Simulation summary

Q: What does DFT-HSE06 give for migration of the Be_{Sc}–V_{Sc} pair in bixbyite Sc2O3 [Ia-3] (-4 charge state) (remark: The guest and the vacancy have formal charges of one sign, so they may repel, and be kept together only by the definition)?
A: The E_mig for 3D diffusion is 2.31 eV.

Q: What does r2SCAN on a learned potential's paths give for Ti migration by the vacancy mechanism in Ti3NbC2 [R-3m] (path: the easiest)?
A: The E_mig is 2.56 eV.

Q: What does RPA+ on r2SCAN's orbitals give for diffusion of interstitial Zn in 4H-SiC (neutral) (remark: r2SCAN's own value at that k-point differs by 0.40 eV from that with the cell's usual sampling, so the defect's levels disperse or its state differs; this method missed its lab check)?
A: The hopping barrier within the (0 0 1) plane is 0.73 eV.

Task: estimate the DFT-HSE06 result for migration of the Al_{Hf}–V_{Hf} pair in polar orthorhombic HfO2 (-5 charge state) (remark: The guest and the vacancy have formal charges of one sign, so they may repel, and be kept together only by the definition; this method missed its lab check).
Answer: activation energy for migration along [0 0 1] 2.29 eV

Task: estimate the RPA+ on r2SCAN's orbitals result for diffusion of interstitial S in diamond-cubic Si (neutral) (remark: r2SCAN's gap at that k-point is only 0.40 eV in one structure, and the RPA is unsure at small gaps).
Answer: barrier to long-range migration in 3D 1.52 eV

Task: estimate the RPA+ on HSE06's orbitals result for diffusion of interstitial Cl in wurtzite BeO (+1 charge state) (remark: this method missed its lab check).
Answer: hopping barrier within the (0 0 1) plane 2.06 eV

Q: What does DFT-HSE06 give for diffusion of interstitial In in monoclinic ZrO2 [P21/c] (+1 charge state)?
A: The barrier to migration along the (1 0 0) plane is 2.03 eV.

Q: What does DFT-r2SCAN give for Cu migration by the interstitial mechanism in In2O3 (bixbyite, charge +1) (remark: this method missed its lab check)?
A: The barrier to long-range migration in 3D is 0.41 eV.

Q: What does DFT-HSE06 give for diffusion of interstitial P in rutile GeO2 (+3 charge state) (remark: this method missed its lab check)?
A: The barrier to long-range migration in 3D is 2.95 eV.

Task: estimate the RPA+ on r2SCAN's orbitals result for diffusion of interstitial Li in zinc blende BN (+1 charge state) (remark: this method missed its lab check).
Answer: barrier to long-range migration in 3D 1.81 eV

Q: What does CCSD(T) embedded in RPA+ give for diffusion of interstitial Ag in zinc blende InP (+1 charge state) (remark: The region's orbitals weren't clearly set apart from the rest in both structures, so the two regions may not be alike)?
A: The barrier to long-range migration in 3D is 0.49 eV.

Q: What does HSE06 on a learned potential's paths give for Al vacancy hopping in ordered Ga0.25Al0.75Sb [P-43m] (ion charge: 3, path: the easiest)?
A: The E_mig is 1.76 eV.

Q: What does DFT-HSE06 give for diffusion of interstitial Ni in zircon-type HfSiO4 (+2 charge state, unpaired electrons: 2) (remark: this method missed its lab check)?
A: The activation energy for migration along [0 0 1] is 0.79 eV.

Task: estimate the RPA+ on r2SCAN's orbitals result for diffusion of interstitial Ar in zinc blende AlAs (neutral).
Answer: barrier to long-range migration in 3D 1.22 eV

Task: estimate the DFT-HSE06 result for diffusion of interstitial Ti in wurtzite GaN (+3 charge state, unpaired electrons: 1) (remark: this method missed its lab check).
Answer: hopping barrier within the (0 0 1) plane 2.01 eV

Task: estimate the RPA+ on HSE06's orbitals result for diffusion of interstitial Cu in anatase TiO2 (+2 charge state, unpaired electrons: 1) (remark: this method missed its lab check).
Answer: barrier to long-range migration in 3D 1.00 eV

Task: estimate the DFT-r2SCAN result for diffusion of interstitial Co in ordered zinc blende In0.5Ga0.5As [P-4m2] (+1 charge state, unpaired electrons: 2) (remark: The search reached its limit of time before it had tried every likely hop, so a lower path is likelier than usual).
Answer: barrier to migration along the (0 0 1) plane 0.22 eV and upper limit of the migration energy for three-dimensional diffusion 0.40 eV

Q: What does DFT-r2SCAN give for diffusion of interstitial Ta in zinc blende GaP (+2 charge state, unpaired electrons: 3) (remark: If the spin changes on the way, to 1 unpaired electrons, the barrier in r2SCAN could be as low as 1.89 eV; If the spin changes on the way, to 1 unpaired electrons, the barrier in HSE06 could be as low as 2.06 eV)?
A: The barrier to long-range migration in 3D is 2.10 eV.

Q: What does RPA+ on HSE06's orbitals give for diffusion of interstitial Zn in wurtzite AlN (+2 charge state) (remark: this method missed its lab check)?
A: The hopping barrier within the (0 0 1) plane is 0.91 eV.

Q: What does DFT-HSE06 give for diffusion of interstitial Cu in θ-Al2O3 [C2/m] (+1 charge state)?
A: The migration barrier Em in the [0 1 0] direction is 0.03 eV.

Task: estimate the DFT-r2SCAN result for diffusion of interstitial S in wurtzite ZnO [P63mc] (+2 charge state).
Answer: barrier to migration along the (0 0 1) plane 0.88 eV and upper limit of the migration energy for three-dimensional diffusion 1.03 eV

Task: estimate the DFT-HSE06 result for O migration by the interstitial mechanism in BAs (zinc-blende, charge 0) (remark: In earlier runs, with structures that HSE06 relaxed itself, its barrier was 2.33 eV, so r2SCAN's may not suit this or the later methods; this method missed its lab check).
Answer: barrier to long-range migration in 3D 2.54 eV

Task: estimate the DFT-HSE06 result for migration of the C_{O}–V_{O} pair in rock salt MgO [Fm-3m] (-2 charge state).
Answer: E_mig for 3D diffusion 4.68 eV and peak energy of the highest guest-atom jump 4.68 eV

Task: estimate the RPA+ on HSE06's orbitals result for diffusion of interstitial Ag in ordered ferroelectric Hf0.5Zr0.5O2 (+2 charge state, unpaired electrons: 1) (remark: r2SCAN's value in the smaller cell, where this and the later corrections are taken, differs from the larger cell's by 0.26 eV; this method missed its lab check).
Answer: activation energy for migration along [1 0 0] 1.63 eV

Q: What does HSE06 on a learned potential's paths give for Mg vacancy hopping in Bi2Mg2Sr [P-3m1] (ion charge: 2, path: the easiest)?
A: The E_mig is 0.57 eV.

Task: estimate the RPA+ on r2SCAN's orbitals result for diffusion of interstitial B in zinc blende ZnTe (-1 charge state) (remark: this method missed its lab check).
Answer: barrier to long-range migration in 3D 0.76 eV

Task: estimate the HSE06 on a learned potential's paths result for Ba vacancy hopping in Ba5Sb3F [I4/mcm] (ion charge: 2, path: the easiest).
Answer: E_mig 0.70 eV

Task: estimate the r2SCAN on a learned potential's paths result for Ca vacancy hopping in Hf7Ca2O16 [R-3] (ion charge: 2, path: the easiest).
Answer: E_mig 1.29 eV

Task: estimate the DFT-HSE06 result for diffusion of interstitial Be in diamond-cubic C (+2 charge state).
Answer: barrier to long-range migration in 3D 1.41 eV

Task: estimate the CCSD(T) embedded in RPA+ result for diffusion of interstitial Ar in orthorhombic Si2N2O (neutral) (remark: this method missed its lab check).
Answer: activation energy for migration along [0 0 1] 0.80 eV

Task: estimate the DFT-r2SCAN result for diffusion of interstitial Cr in zinc blende ZnS [F-43m] (+1 charge state, unpaired electrons: 5).
Answer: E_mig for 3D diffusion 0.54 eV

Task: estimate the r2SCAN on a learned potential's paths result for O vacancy hopping in spinel Ga2ZnO4 [Fd-3m] (ion charge: -2, path: the easiest).
Answer: E_mig 1.24 eV